compound & space group & case & method & cell parameter a [angstrom] & lattice constant b [angstrom] & unit cell dimension c [angstrom] & density ρ [g cm⁻³] & mean NN distance [angstrom] & minimum first-shell distance around O [angstrom] \\
\hline
MoNbTi2O8 & C2/m & -1% biaxial strain in the (010) plane & PBEsol & 9.348 & 5.912 & 4.676 & 5.304 & 1.964 & 1.955 \\